Calculated properties

r2SCAN gives V2CuZn (Pmma) a Re εr at 633 nm wavelength of -0.64 and an imaginary permittivity ε″ at 633 nm of 20.
r2SCAN gives La₅AuAl₁₉ (I4mm) a Re εr at 633 nm wavelength of -3.3 and an imaginary permittivity ε″ at 633 nm of 26.
r2SCAN gives Sr₂AgZn₂ (C2/m) a Re εr at 633 nm wavelength of -11 and an imaginary permittivity ε″ at 633 nm of 9.4.
r2SCAN predicts that V₄W₃Mo₄ (I4/mmm) has a Re εr at 633 nm wavelength of -1.9 and an imaginary permittivity ε″ at 633 nm of 26.
r2SCAN predicts that SrCu₂Au₃ (P6/mmm) has a Re εr at 633 nm wavelength of -9.1 and an imaginary permittivity ε″ at 633 nm of 7.6.
r2SCAN predicts that Ta₅GaGe₂ (I4/mcm) has a Re εr at 633 nm wavelength of 7.2 and an imaginary permittivity ε″ at 633 nm of 23.
r2SCAN predicts that Ba2Ni2Ag (Immm) has a Re εr at 633 nm wavelength of 1.4 and an imaginary permittivity ε″ at 633 nm of 16.
r2SCAN gives Pt₅Zn₂Al (Pbam) a Re εr at 633 nm wavelength of -12 and an imaginary permittivity ε″ at 633 nm of 26.
r2SCAN predicts that TiNbAl₂ (P4/mmm) has a Re εr at 633 nm wavelength of -1.7 and an imaginary permittivity ε″ at 633 nm of 15.
r2SCAN predicts that La₂RuIrP₂O₂ (P4̄m2) has a Re εr at 633 nm wavelength of 12 and an imaginary permittivity ε″ at 633 nm of 11.
r²SCAN+rVV10 predicts that BaGeSb (P6̄m2) has a Re εr at 633 nm wavelength of 7.0 and an imaginary permittivity ε″ at 633 nm of 12.
r2SCAN gives YMgInGa (Pmmm) a Re εr at 633 nm wavelength of -11 and an imaginary permittivity ε″ at 633 nm of 33.